DFT results

BaCeN2 [P6_3/mmc, no. 194] / r2SCAN meta-GGA / magnetic moment 0.0 μ_B/atom
Mg6Ti2VO5N4 [P2/c, no. 13] / r2SCAN meta-GGA / ρ 4.20 g/cm3 / energy above the lowest-energy combination of other phases 6 meV per atom / cohesive energy of the solid 5.57 eV per atom
BaSi(PO4)2 [C2/m, no. 12] / Boltzmann equation in r2SCAN / proportion of κL due to wave-like phonon tunnelling at 600 K (Boltzmann equation, r2SCAN) 19.00 % / lattice thermal conductivity anisotropy ratio κ_max/κ_min at 600 K (BTE, r2SCAN) 2.66 / minimum over directions of the lattice thermal conductivity κl at 600 K from r2SCAN Boltzmann transport 1.62 W m⁻¹ K⁻¹ / mean fractional phonon linewidth at T = 600 K from r²SCAN Boltzmann transport calculations 3.70 % / orientationally averaged κ_lat at 600 K from r2SCAN 2.9 W m⁻¹ K⁻¹
BaAg4Cd [P6/mmm, no. 191] / GGA-PBEsol / magnetic moment 0.0 μ_B/atom
Pd3Se4 (101) surface [C2/m, no. 12] / DFT-LDA / vacuum work function 5.3 eV
NaMg2Bi2 [P-3m1, no. 164] / r2SCAN+rVV10 / ρ 5.46 g/cm3 / cohesive energy of the solid 2.29 eV per atom / DOS(EF) 0.629 per eV per atom
LiGe [I4_1/amd, no. 141] / r2SCAN meta-GGA / magnetic moment 0.0 μ_B/atom
ZnAl2TiN4 [Pc, no. 7] / r2SCAN meta-GGA / compression modulus 192 GPa
dicopper selenide [P2_1/c, no. 14] / r2SCAN+rVV10 / ρ 7.02 g/cm3 / energy above the lowest-energy combination of other phases 28 meV per atom / cohesive energy of the solid 3.78 eV per atom [measured: Cu2Se (cubic, Fm-3m): density 6.749 g/cm³ (303 K); Cu2Se (phase not stated): cohesive energy 3.34 eV per atom (heats of formation)]
TaNb3S8 [P-6m2] / vdW-DF-cx / heat of formation -1.1 eV per atom
MgAlF5 [C2/c] / r2SCAN meta-GGA / ρ 3.10 g/cm3 / energy above the lowest-energy combination of other phases 46 meV per atom / cohesive energy of the solid 5.19 eV per atom
ditungsten trinitride [P-62m, no. 189] / r2SCAN meta-GGA / ρ 12.16 g/cm3 / cohesive energy of the solid 6.49 eV per atom / DOS(EF) 0.117 per eV per atom
RuIr2 [P6_3/mmc, no. 194] / Meep, on r2SCAN+rVV10 / ER of the wire-grid polarizer (WGP) at 365 nm 35.4 dB / wire-grid transmittance T at λ = 365 nm 74 %
TmCoH3 [Cmcm] / Boltzmann equation in r2SCAN (remark: without scattering by spins) / minimum over directions of the r2SCAN lattice thermal conductivity (LTC) at 300 K 15.22 W m⁻¹ K⁻¹ / Tr(κL)/3 at 300 K from DFT (r2SCAN) and the Boltzmann transport equation 20.56 W m⁻¹ K⁻¹
half-Heusler titanium cobalt antimonide / r2SCAN meta-GGA / compression modulus 154 GPa
ScAlN2 [Pmc2_1, no. 26] / r2SCAN, for one domain at 0 K / absolute c-axis piezoelectric strain coefficient d33 70.7 pC/N
SrLa2Al2O7 [I4mm, no. 107], temperature: 300 / r2SCAN meta-GGA / max. principal κL (300 K, BTE, r2SCAN) 9.47 W m⁻¹ K⁻¹ / κL (avg., isotopically pure, 300 K, r2SCAN-BTE) 8.08 W m⁻¹ K⁻¹ / four-phonon contribution to the total scattering rate of heat-carrying phonons at 300 K (BTE, r2SCAN) 7.0 % / r2SCAN BTE mean free path Λ50 at 50% thermal conductivity accumulation at 300 K 32.5 nm / κL along a at 300 K (BTE, r2SCAN) 9.47 W m⁻¹ K⁻¹ / r2SCAN lattice thermal conductivity κL in the b direction at 300 K from the phonon Boltzmann equation 9.47 W m⁻¹ K⁻¹
Zr2Nb2In [P4/nmm, no. 129] / GGA-PBEsol / heat of formation -0.1 eV per atom
CsCl-type ruthenium monosilicide [Pm-3m, no. 221] / r2SCAN meta-GGA / elastic shear modulus 122 GPa / Young modulus 321 GPa
Ge3Te2Se [P3m1], (01-12) surface / r2SCAN meta-GGA / γ_surf 0.2 J m-2
TiV2C3 (10-1) surface [C2/m, no. 12] / r2SCAN meta-GGA / γ_surf 1.5 J m-2
SnSiF6 [R-3m, no. 166] / HSE06+D3 / theoretical smallest valence-to-conduction band separation at the same k-point 6.72 eV / ρ 4.58 g/cm3 / energy above the lowest-energy combination of other phases 23 meV per atom
lutetium trichloride [R-3c, no. 167] / r2SCAN meta-GGA / interband spacing to the next-higher band at the electron band edge 0.17 eV / minimum energy spacing between the highest and second-highest valence bands near the band edge 0.00 eV / lowest hole effective mass in any crystal direction 1.38 m_0 / maximum eigenvalue of the hole effective-mass tensor 3.06 m_0 / energy separation between the VBM and the opposite-spin valence band edge 0.00 eV / vertical energy spacing from the valence band edge to the next band below 0.06 eV
KHgCl3 [Pnma, no. 62] / r2SCAN+rVV10 / heat of formation -1.5 eV per atom [measured: KHgCl3 (phase not stated): formation enthalpy -671.1 kJ/mol]
MnCu3 (221) surface [Pm-3m, no. 221] / r2SCAN meta-GGA / γ_surf 1.6 J m-2
Y3HfInAlSi4 [Pm, no. 6] / r2SCAN meta-GGA / theoretical energy band gap 0.0 eV
Sc2SnN [P6_3/mmc, no. 194] / r2SCAN meta-GGA / r2SCAN electron-phonon resistivity at 300 K in the lowest-resistivity direction 12.78 μΩ cm / ratio of the largest to the smallest principal resistivity calculated with r2SCAN 4.54 / electrical resistivity due to phonon scattering at 77 K, calculated with Ziman's formula and the r2SCAN functional 1.80 μΩ cm / r2SCAN relative temperature coefficient of the electron-phonon resistivity, d(ln ρ)/dT, at 300 K 0.412 % per K / Drude relaxation time at 300 K (r2SCAN) 17.8 fs / Drude plasma frequency calculated with r2SCAN 3.99 eV
Ti2NbC3 (10-12) surface [P-3m1, no. 164] / r2SCAN meta-GGA / vacuum work function 3.9 eV
CsSbTeO6 [Imma, no. 74], start: r²SCAN / GW (G₀W₀@r2SCAN) / theoretical energy band gap 3.3 eV
CsTaMoReTe3 [P2_1/m, no. 11] / r2SCAN meta-GGA / r2SCAN resistivity of a square wire of width 8 nm at 300 K 77.4 μΩ cm
AuVO3 [Pm-3m, no. 221] / r2SCAN meta-GGA / degree of current spin polarization (negative when minority-spin dominated) 0.00 % / ωp,min over all directions 1.43 eV / ωp (maximum over directions) 1.43 eV / ρλ product 57.3 10⁻¹⁶ Ω m² / product of bulk resistivity and mean free path along the most favourable axis 57.3 10⁻¹⁶ Ω m² / highest ρλ among the transport axes 57.3 10⁻¹⁶ Ω m²
LuSc3Mo4C8 [P-3m1, no. 164] / r2SCAN meta-GGA / Allen-Dynes logarithmic average frequency ωln calculated with the r2SCAN functional 23.8 meV / defect-free London length λL with the r2SCAN functional 79 nm / r2SCAN superconducting coherence length in the clean limit 3 nm / r2SCAN superconducting gap anisotropy on the Fermi surface 30 % / twice the first moment of the Eliashberg function α²F(ω) in r2SCAN 2405 meV² / thermodynamic critical magnetic field at 0 K 848 mT